{"compound": "(010)-oriented PtInSn surface", "space_group": "#59", "system": "9.1 Å film", "method": "PBEsol", "surface energy [J/m²]": 0.92}
{"compound": "(101̄0)-oriented NiAs-type SnCu surface", "system": "10.6 Å film", "method": "LDA", "surface energy [J/m²]": 1.07}
{"compound": "Ti2MoSi6", "space_group": "C222", "system": "(001) surface, 6.5 Å film", "method": "PBEsol", "surface energy [J/m²]": 2.18}
{"compound": "(111)-oriented Co surface", "space_group": "#225", "system": "6.0 Å film", "method": "PBEsol", "surface energy [J/m²]": 2.51, "measured": "Co (Fm-3m): mean surface energy = 1.95 J/m² (solid at melting point)"}
{"compound": "(100)-oriented WIrO₄ surface", "space_group": "#65", "system": "6.6 Å film", "method": "MACE-MPA-0 (machine-learned potential)", "surface energy [J/m²]": 1.07}
{"compound": "(112̄0)-oriented wurtzite BeTe surface", "space_group": "#186", "system": "4.0 Å film", "method": "PBEsol", "remark": "doubtful: it includes the strain energy of another functional's geometry", "surface energy [J/m²]": 0.41}
{"compound": "(112̄0)-oriented ordered Zr₀.₅Ti₀.₅C surface", "space_group": "#166", "system": "6.4 Å film", "method": "LDA", "remark": "doubtful: it includes the strain energy of another functional's geometry", "surface energy [J/m²]": 3.71}
{"compound": "(112̄0)-oriented wurtzite MgO surface", "space_group": "#186", "system": "6.6 Å film", "method": "r²SCAN+D4", "surface energy [J/m²]": 1.62, "measured": "MgO (Fm-3m): mean surface energy = 1.04 J/m² (powder, heat of solution)"}
{"compound": "(112̄0)-oriented ordered GaAs₀.₄Sb₀.₆ surface", "space_group": "#160", "system": "4.3 Å film", "method": "PET-OMAD-S (machine-learned potential)", "surface energy [J/m²]": 0.46}
{"compound": "(111)-oriented Mg₃P₂ surface", "space_group": "#224", "system": "7.0 Å film", "method": "PBE+D3", "remark": "doubtful: it includes the strain energy of another functional's geometry", "surface energy [J/m²]": 0.64}
{"compound": "(001)-oriented beta-TaNO surface", "system": "5.2 Å film", "method": "SevenNet-l3i5 (machine-learned potential)", "surface energy [J/m²]": 1.18}
{"compound": "(110)-oriented YSc₂N₃ surface", "space_group": "#139", "system": "9.3 Å film", "method": "PBEsol", "surface energy [J/m²]": 1.09}
{"compound": "InBAlAs3", "space_group": "Imm2", "system": "(100) surface, 3.8 Å film", "method": "PBEsol", "surface energy [J/m²]": 0.55}
{"compound": "(100)-oriented RuCoNiCu surface", "space_group": "#119", "system": "5.3 Å film", "method": "PBEsol", "surface energy [J/m²]": 2.75}
{"compound": "(001)-oriented Cr₃S₄ surface", "space_group": "#12", "system": "5.2 Å film", "method": "PBEsol", "remark": "not the ground state", "surface energy [J/m²]": 1.15}
{"compound": "(0001)-oriented 2H-Au surface", "system": "7.2 Å film", "method": "LDA", "remark": "doubtful: it includes the strain energy of another functional's geometry", "surface energy [J/m²]": 1.12, "measured": "Au (fcc, Fm-3m): mean surface energy = 1.4 J/m² (solid surface tension)"}
{"compound": "(010)-oriented TiTaAl₄ surface", "space_group": "#38", "system": "7.9 Å film", "method": "PBE", "surface energy [J/m²]": 1.77}
{"compound": "(110)-oriented body-centered cubic Mo surface", "system": "13.4 Å film", "method": "LDA", "surface energy [J/m²]": 3.44, "measured": "Mo (Im-3m): mean surface energy = 1.96 J/m² (solid-vapor, at the melting point)"}
{"compound": "(101̄0)-oriented wurtzite InN surface", "space_group": "#186", "system": "12.4 Å film", "method": "revPBE+D3(BJ)", "remark": "doubtful: it includes the strain energy of another functional's geometry", "surface energy [J/m²]": 1.60}
{"compound": "Fe2As", "space_group": "P4/nmm", "system": "(001) surface, 5.8 Å film", "method": "revPBE", "remark": "doubtful: it includes the strain energy of another functional's geometry", "surface energy [J/m²]": 0.52}
{"compound": "(001)-oriented CdSb surface", "space_group": "#61", "system": "8.7 Å film", "method": "PBEsol", "surface energy [J/m²]": 0.34}
{"compound": "(010)-oriented PdNiGeSi surface", "space_group": "#11", "system": "6.9 Å film", "method": "LDA", "remark": "doubtful: it includes the strain energy of another functional's geometry", "surface energy [J/m²]": 1.85}
{"compound": "(001)-oriented Mo₄GaSe₈ surface", "space_group": "#216", "system": "5.1 Å film", "method": "PBEsol", "surface energy [J/m²]": 0.49}
{"compound": "HFeSe2", "space_group": "Pnnm", "system": "(010) surface, 5.9 Å film", "method": "PET-OMat-S (machine-learned potential)", "surface energy [J/m²]": 0.23}
{"compound": "(100)-oriented rutile OsO₂ surface", "system": "6.7 Å film", "method": "MACE-MPA-0 (machine-learned potential)", "surface energy [J/m²]": 1.71}
{"compound": "(112̄0)-oriented InAlPAs surface", "space_group": "#160", "system": "4.1 Å film", "method": "SevenNet-l3i5 (machine-learned potential)", "surface energy [J/m²]": 0.47}
{"compound": "(001)-oriented bct In surface", "system": "15.7 Å film", "method": "WC", "remark": "doubtful: it includes the strain energy of another functional's geometry", "surface energy [J/m²]": 0.51, "measured": "In (I4/mmm): mean surface energy = 0.63 J/m² (generally measured just below the melting point)"}
{"compound": "(110)-oriented CoCuAl₂ surface", "space_group": "#123", "system": "4.0 Å film", "method": "PET-OMat-S (machine-learned potential)", "surface energy [J/m²]": 1.60}
{"compound": "(110)-oriented ordered Hf₀.₅Ti₀.₅Si₂ surface", "space_group": "#22", "system": "8.5 Å film", "method": "PBEsol", "remark": "doubtful: it includes the strain energy of another functional's geometry", "surface energy [J/m²]": 2.35}
{"compound": "(110)-oriented fcc Ni surface", "system": "11.0 Å film", "method": "EAM (force field)", "surface energy [J/m²]": 1.72, "measured": "Ni (Fm-3m): mean surface energy = 1.73 J/m²"}
{"compound": "CdIn2", "space_group": "C2/m", "system": "(001) surface, 7.6 Å film", "method": "PBEsol", "surface energy [J/m²]": 0.44}
{"compound": "(0001)-oriented MgCuO₃ surface", "space_group": "#148", "system": "13.7 Å film", "method": "r²SCAN", "surface energy [J/m²]": 0.87}